Simulation summary

Formula	Symmetry	Case	Theory	Remark	Result
Mn3FeB3C	Pm	+1.6% biaxial strain in the (001) plane	HISS	-	electronic DOS in a window of about ±0.2 eV centered on the Fermi energy 0.185 states/eV per atom; spin polarisation in the vicinity of the Fermi level -7.12 %; maximum local spin moment 3.152 Bohr magnetons
CaPdP	#194	-	r²SCAN	-	electronic DOS in a window of about ±0.2 eV centered on the Fermi energy 0.571 states/eV per atom
Pt5InGe	P4/mmm	-	LDA	-	electronic DOS in a window of about ±0.2 eV centered on the Fermi energy 0.466 states/eV per atom; Voigt–Reuss–Hill shear modulus 74.70 GPa; Hill-averaged Young's modulus 202.8 GPa; C11 308.9 GPa; C12 214.6 GPa; C13 193.1 GPa
Ru2Si	#225	-	LDA (VWN)	-	electronic DOS in a window of about ±0.2 eV centered on the Fermi energy 1.130 states/eV per atom; average band velocity magnitude at EF 4.965 10⁵ m/s
MoSiO2	#156	at a pressure of 2 GPa	MS-PBEl	-	electronic DOS in a window of about ±0.2 eV centered on the Fermi energy 0.297 states/eV per atom; average band velocity magnitude at EF 5.879 10⁵ m/s
LaZnGa2Al4	#123	-	vdW-DF-C09	doubtful	electronic DOS in a window of about ±0.2 eV centered on the Fermi energy 0.343 states/eV per atom
MgRhCo2C	#123	(001) plane strained biaxially by +2.25%	MN15-L	-	electronic DOS in a window of about ±0.2 eV centered on the Fermi energy 0.639 states/eV per atom; spin polarisation in the vicinity of the Fermi level -46.78 %; maximum local spin moment 1.615 Bohr magnetons
BaAg2Pd	#63	-	SG4	-	electronic DOS in a window of about ±0.2 eV centered on the Fermi energy 0.381 states/eV per atom
BaSrNiVO6	#216	-	r²SCAN	-	electronic DOS in a window of about ±0.2 eV centered on the Fermi energy 0.150 states/eV per atom; spin polarisation in the vicinity of the Fermi level 88.65 %; maximum local spin moment 1.124 Bohr magnetons
W5Mo4	#139	+4.5% [110] uniaxial strain, lateral dimensions fixed	GGA-PBEsol	-	electronic DOS in a window of about ±0.2 eV centered on the Fermi energy 0.537 states/eV per atom; strain energy 44.00 meV per atom; uniaxial normal stress (compression negative) 19.22 GPa
FeCoPd6	#123	(001) plane strained biaxially by -0.75%	HSE	-	electronic DOS in a window of about ±0.2 eV centered on the Fermi energy 0.452 states/eV per atom; spin polarisation in the vicinity of the Fermi level -55.14 %; maximum local spin moment 3.807 Bohr magnetons
Lu3NiGa2Al3	#189	-	OFR2	-	electronic DOS in a window of about ±0.2 eV centered on the Fermi energy 0.264 states/eV per atom
ZnInF6	#148	-	LDA	-	electronic DOS in a window of about ±0.2 eV centered on the Fermi energy 1.328 states/eV per atom
CoPtSi	P4/nmm	-0.75% uniaxial strain along [001]	r²SCAN	-	electronic DOS in a window of about ±0.2 eV centered on the Fermi energy 0.673 states/eV per atom; strain energy 0.527 meV per atom; uniaxial normal stress (compression negative) -1.804 GPa
Sn6Si3C	I-4m2	at 2 GPa	SG4	doubtful	electronic DOS in a window of about ±0.2 eV centered on the Fermi energy 0.201 states/eV per atom
Cu2Sn	#194	-	GGA-PBEsol	-	electronic DOS in a window of about ±0.2 eV centered on the Fermi energy 0.298 states/eV per atom